[rev-vdW-DF2] atomic O adsorbed on Ru(10-15) precovered with 0.6 cymene per nm², 1.69 nm² cell, cymene: p-cymene (remark: the search may have missed a lower arrangement of the layer): shortest bond from adsorbate O to surface Ru = 1.89 Å